PET-MAD-S 1.6 (machine-learned potential) predicts that AsKSn (P3m1, no. 156) has a bulk modulus of 28 GPa.

DFT (PBEsol) predicts that F$_6$PbPt (R$\bar{3}$, no. 148) has a bulk modulus of 12 GPa.

DFT (PBEsol) gives V$_3$W$_5$ (Im$\bar{3}$m, no. 229) a bulk modulus of 281 GPa.

HSE06 hybrid DFT gives CuZnZr$_4$ (P4/mmm, no. 123) a bulk modulus of 105 GPa.

PET-OMat-S (machine-learned potential) predicts that CTi$_3$Zn (P6$_3$/mmc, no. 194) has a bulk modulus of 115 GPa.

HSE06 hybrid DFT gives Pt$_2$Ru$_4$TaW (I4/mmm, no. 139) a bulk modulus of 334 GPa.

PET-OMat-S (machine-learned potential) gives Ba$_4$S$_7$SeSn$_2$ (P1, no. 1) a bulk modulus of 24 GPa.

SevenNet-l3i5 (machine-learned potential) predicts that Au$_3$Pt$_2$Sr (P6/mmm, no. 191) has a bulk modulus of 123 GPa.

HSE06 hybrid DFT gives InNbTiZn (P4mm, no. 99) a bulk modulus of 128 GPa.

vdW-DF-cx gives AgBiCa (F$\bar{4}$3m, no. 216) a bulk modulus of 55 GPa.

PET-OMAD-S (machine-learned potential) predicts that MgPt$_2$Si$_2$Sr (P$\bar{3}$m1, no. 164) has a bulk modulus of 93 GPa.

DFT (PBEsol) gives Sc6Ir3RuTl2 (I4mm) a bulk modulus of 103 GPa.

PET-OMat-S (machine-learned potential) predicts that AuPtSr$_4$ (P4/mmm, no. 123) has a bulk modulus of 31 GPa.

PET-MAD-S 1.6 (machine-learned potential) predicts that Br$_6$CdLi$_2$Sn (R3, no. 146) has a bulk modulus of 24 GPa.

SevenNet-0 (machine-learned potential) predicts that CN$_2$NbV$_2$ (Amm2, no. 38) has a bulk modulus of 328 GPa.

MACE-MPA-0 (machine-learned potential) gives Al$_2$GaPtSr$_2$ (P$\bar{6}$m2, no. 187) a bulk modulus of 49 GPa.

PET-OMAD-S (machine-learned potential) predicts that CrB-type AlHf (Cmcm, no. 63) has a bulk modulus of 112 GPa.

HSE06 hybrid DFT predicts that GeZr$_2$ (I4/mcm, no. 140) has a bulk modulus of 130 GPa.

DFT-LDA gives Bi$_3$Sb$_2$Se (P$\bar{3}$m1, no. 164) a bulk modulus of 64 GPa.

DFT (PBEsol) gives TeSO6 (R-3) a bulk modulus of 137 GPa.

DFT (PBEsol) gives AgCuFrPo$_2$ (I$\bar{4}$m2, no. 119) a bulk modulus of 26 GPa.

DFT (PBEsol) predicts that α-AuTi has a bulk modulus of 162 GPa.

PET-OMat-S (machine-learned potential) gives AgLu$_2$Pd (P4/mmm, no. 123) a bulk modulus of 81 GPa.

r2SCAN meta-GGA predicts that As$_3$Ga$_4$InP$_2$ (I$\bar{4}$m2, no. 119) has a bulk modulus of 74 GPa.